Calculated properties

With r2SCAN+rVV10, we obtain for Rb5PuO4 (space group P-1) a calculated Eg of 0.2 eV.
Calculations on RbPaGeO5 (space group C2/c) with r²SCAN yield a DOS effective mass md* of the conduction band of 33 mₑ, an effective conduction band density of states (300 K) of 4.7e+21 cm^-3, an energy separation to the next conduction band of 0.00 eV, a mh* of 2.7 mₑ, a hole DOS effective mass of 8.3 mₑ and an effective DOS Nv (T = 300 K) of 5.9e+20 cm^-3.
With r2SCAN+rVV10, we obtain for Rb2LiInP2 (space group Ibam) a DOS effective mass md* of the conduction band of 0.22 mₑ, an effective conduction band density of states (300 K) of 2.6e+18 cm^-3, an energy separation to the next conduction band of 0.04 eV, a mh* of 0.91 mₑ, a hole DOS effective mass of 1.2 mₑ and an effective DOS Nv (T = 300 K) of 3.2e+19 cm^-3.
Calculations on K4Tb3TmSe8 (space group R-3m) with r2SCAN+rVV10 yield an in-plane (ab) hole effective mass of 0.49 mₑ and a hole mass parallel to the c-axis of 2.9 mₑ.
Calculations on CaLaMgSn (space group F-43m) with r²SCAN yield an ε2^inter(0.5 eV) of 13, an ε2^inter(0.75 eV) of 17, an ε2^inter(1 eV) of 17, an ε2^inter(1.25 eV) of 24, an ε2^inter(1.5 eV) of 25 and an ε2^inter(2 eV) of 18.
With r²SCAN, we obtain for CeFeGe3 (space group I4mm) a Ce 5d contribution to N(EF) in states per eV per Ce atom of 0.23, a Ce 4f contribution to N(EF) in states per eV per Ce atom of 0.64, a Fe 3d contribution to N(EF) in states per eV per Fe atom of 0.88, a Ge 4s contribution to N(EF) in states per eV per Ge atom of 0.035 and a Ge 4p contribution to N(EF) in states per eV per Ge atom of 0.17.
Calculations on SrCaAg2Bi2 (space group P3m1) with r2SCAN+rVV10 yield an EFG Vzz (Sr) of 0.64 ×10²¹ V/m², an EFG asymmetry (Sr) of 0.00, a modulus of the strontium nuclear quadrupole coupling e²Qq/h of 4.73 MHz, a highest Sr NQR frequency of 0.788 MHz, an EFG Vzz (Ca) of 0.48 ×10²¹ V/m² and an EFG asymmetry (Ca) of 0.00.
Calculations on CaZrBi (space group I4/mmm) with r2SCAN+rVV10 yield an average volume of calcium atoms by Bader partitioning of 15.4 Å³, an average volume of zirconium atoms by Bader partitioning of 22.7 Å³ and an average volume of bismuth atoms by Bader partitioning of 45.1 Å³.
With r²SCAN, we obtain for Sc10In3Bi3 (space group P-62m) an average Sc Bader charge of 1.26 e, an average In Bader charge of -2.26 e and an average Bi Bader charge of -1.95 e.
Calculations on La3PuS4 (space group C2/m) with r²SCAN yield a La 5d contribution to N(EF) in states per eV per La atom of 0.55, a La 4f contribution to N(EF) in states per eV per La atom of 0.15, a Pu 6d contribution to N(EF) in states per eV per Pu atom of 0.37, a Pu 5f contribution to N(EF) in states per eV per Pu atom of 1.76 and a S 3p contribution to N(EF) in states per eV per S atom of 0.061.
With r2SCAN+U, we obtain for NiRuTeO6 (space group P-31c) a ΔHf of -1.2 eV atom⁻¹.
With r²SCAN, we obtain for Y3PdAu2 (space group P4/mmm) a hyperbolic window width of 0.00 eV and a ⟨ε2^inter⟩ (800–2500 nm) of 22.
Calculations on La2AgGa3 (space group P3m1) with r²SCAN yield a number of 5d electrons per lanthanum atom in filled states of 2.1, a normalized first moment of the occupied La 5d projected density of states about EF of -2.31 eV, a number of 4f electrons per lanthanum atom in filled states of 0.2, a normalized first moment of the occupied La 4f projected density of states about EF of -1.63 eV, a number of 4d electrons per silver atom in filled states of 9.7 and a normalized first moment of the occupied Ag 4d projected density of states about EF of -5.23 eV.
Calculations on CsHg2MnCl8 (space group P-1) with r2SCAN+U+rVV10 yield a number of 5p electrons per cesium atom in filled states of 6.0, a centroid of the occupied Cs 5p PDOS (E_VBM = 0) of -6.18 eV, a number of 5d electrons per mercury atom in filled states of 9.9, a centroid of the occupied Hg 5d PDOS (E_VBM = 0) of -5.58 eV, a number of 3d electrons per manganese atom in filled states of 5.1 and a centroid of the occupied Mn 3d PDOS (E_VBM = 0) of -3.29 eV.
Calculations on V3Zn3C (space group Fd-3m) with r²SCAN yield an ε2^inter(3 eV) of 19 and an ε2^inter(5 eV) of 11.
With r²SCAN, we obtain for Pd8SiBi2 (space group C2/m) an average volume of palladium atoms by Bader partitioning of 17.2 Å³, an average volume of silicon atoms by Bader partitioning of 9.5 Å³ and an average volume of bismuth atoms by Bader partitioning of 19.4 Å³.
With r²SCAN, we obtain for CaRhGe3 (space group Cmmm) an EFG Vzz (Ca) of 1.00 ×10²¹ V/m², an EFG asymmetry (Ca) of 0.14, a modulus of the calcium nuclear quadrupole coupling e²Qq/h of 0.984 MHz, a highest Ca NQR frequency of 0.210 MHz, an EFG Vzz (Rh) of -6.04 ×10²¹ V/m² and an EFG asymmetry (Rh) of 0.22.
Calculations on MgPtSe2 (space group Immm) with HSE06 yield a calculated Eg of 0.2 eV.
Calculations on Ti5AgZn6 (space group Immm) with r²SCAN yield a stiffness matrix element C44 of 91.0 GPa, a stiffness matrix element C55 of 63.5 GPa and a stiffness matrix element C66 of 101 GPa.
Calculations on Gd3FeAlS7 (space group P63) with HSE06 yield a calculated Eg of 2.4 eV.
With r²SCAN, we obtain for Rb2Li2ZrS4 (space group C2/m) a hole effective mass along b of 0.45 mₑ and a mh* along a of 1.4 mₑ.
Calculations on Sr2CuAuAs2 (space group P-6m2) with r²SCAN yield a bulk modulus B of 63 GPa.
With r²SCAN, we obtain for TmRhSn (space group P-62m) a ΔHf of -1.0 eV atom⁻¹.
With r²SCAN, we obtain for Ca2MgGe2 (space group P4/mbm) an ε2^inter(0.5 eV) of 19, an ε2^inter(0.75 eV) of 16, an ε2^inter(1 eV) of 14, an ε2^inter(1.25 eV) of 18, an ε2^inter(1.5 eV) of 16 and an ε2^inter(2 eV) of 8.3.
With HSE06, we obtain for TaNbS4 (space group P-6m2) a calculated Eg of 0.0 eV.
Calculations on Tl3Er2YSe6 (space group C2/m) with r2SCAN+rVV10 yield an a-axis electron effective mass of 0.76 mₑ, an electron effective mass along the b axis of 0.77 mₑ and a conduction-band effective mass normal to the (001) plane of 0.93 mₑ.
With r²SCAN, we obtain for KAc4F13 (space group I-4) a number of 3p electrons per potassium atom in filled states of 6.0, a centroid of the occupied K 3p PDOS (E_VBM = 0) of -9.07 eV, a number of 6d electrons per actinium atom in filled states of 0.8, a centroid of the occupied Ac 6d PDOS (E_VBM = 0) of -2.03 eV, a number of 5f electrons per actinium atom in filled states of 0.4 and a centroid of the occupied Ac 5f PDOS (E_VBM = 0) of -1.52 eV.
With r²SCAN, we obtain for HfCoGa5 (space group P4/mmm) (remark: metallic, and in good metals electrons carry most of the heat) an electronic part of the thermal conductivity at 300 K derived from the electrical resistivity via the W–F law of 45 W/mK, a bulk-to-shear modulus ratio of 2.00, a longitudinal sound velocity vL of 4.79 km/s, a transverse speed of sound of 2.62 km/s, a Debye-averaged speed of sound of 2.92 km/s, a θD of 348 K and a κL,min of 0.89 W/mK.
With HSE06, we obtain for Cs2CdZnP2 (space group Ibam) a calculated smallest direct band-gap energy Eg,dir of 0.96 eV and a calculated band gap with SOC of 0.92 eV.
With r2SCAN+U+rVV10, we obtain for NaCaMnCl5 (space group C2/c) a valence-band separation Ev1 − Ev2 within the VBM spin channel of 0.01 eV.
Calculations on Sr2CuZn4Ge3 (space group P-4m2) with r²SCAN yield a nearest-neighbour Cu–Zn distance of 2.53 Å, a nearest-neighbour Zn–Ge distance of 2.53 Å and a nearest-neighbour Sr–Ge distance of 3.26 Å.
With r2SCAN+rVV10, we obtain for NaPuSn2Te4 (space group P2/m) a net magnetic moment μ of 0.0 μ_B/atom.